rVV10 run on Zr5Sb4 in P6_3/mcm, hexagonal (remark: doubtful: it includes the strain energy of another functional's geometry) finished: E_form = -0.58 eV per atom
r²SCAN run on Ca2Ir4InSi3 in P-4m2, tetragonal finished: E_form = -0.81 eV per atom
MS-B86bl run on Lu4ScTl5 in P4/mmm, tetragonal (remark: doubtful: it includes the strain energy of another functional's geometry) finished: E_form = -0.35 eV per atom
HSE run on ScAuSn5 in P4/mmm, tetragonal finished: E_form = -0.08 eV per atom
AM05 run on LuNiC2 in P4/nmm, tetragonal (remark: doubtful: it includes the strain energy of another functional's geometry) finished: E_form = -0.31 eV per atom
r²SCAN run on TiPd4Ge3 in I4/mmm finished: E_form = -0.35 eV per atom
PET-OMAD-S (machine-learned potential) run on Cd2MgSSe2 in P-3m1, trigonal finished: E_form = -0.74 eV per atom
RPA@r2SCAN run on Pb2SnS2Te in I4/mmm finished: E_form = -0.50 eV per atom
r²SCAN run on CaLaMn4Ge4 in P4/mmm, tetragonal (remark: doubtful) finished: E_form = -0.54 eV per atom
GAM run on GaLuO3 in P2/m finished: E_form = -2.17 eV per atom
GGA-PBEsol run on NpF4 in I41/amd finished: E_form = -3.31 eV per atom
BEEF-vdW run on Pt7Ni in Fm-3m, cubic, spins ferromagnetic (remark: doubtful: it includes the strain energy of another functional's geometry) finished: E_form = 0.01 eV per atom